Computed values

Crystal & Case & Theory & Remark & Minimum bond distance r_min(Ru–Ru) [Å] & Maximum Ru–Ru bond length [Å] & Ru–Cl(ads) bond length [Å] \\
\hline
pristine Ru(0001) & surface Ru atom (bonded to 9 Ru, and to Cl of the adsorbate; level with the adsorbate-free surface's top heavy atom; one of 5 alike) beside the adsorbed product of the step TaCl5 → TaCl4* + Cl*, coverage 0.99 × 10¹⁴ cm⁻² & r²SCAN+rVV10 & the product may have lower forms & 2.57 & 2.73 & 2.49 \\